Calculated properties

compound, symmetry, case, functional, remark, electron affinity χ [eV]
P2WO8, P-3m1, "2D sheet, 1 layer", optB86b-vdW, -, 8.08
PtSe2, -, sheet, DFT-LDA, -, 4.61
TlPO3(001), P21/c, 12.1 Å film, r²SCAN+rVV10, -, 2.50
BiSb3SeTe5, -, "neutral v_Te center (site 2 of 5) in a sheet, 20-atom cell", DFT-LDA, doubtful, 4.52
Ag2WSe4, -, 2D sheet, rev-vdW-DF2, -, 4.13
SrPbSe2(11-20), R-3m, 4.4 Å film, MS0, -, 2.15
Pb4SnSe5(100), C2/m, 6.2 Å film, r²SCAN, -, 3.90
CdMn2Br6, P-31m, "2D sheet, 1 layer", r²SCAN+rVV10, -, 3.77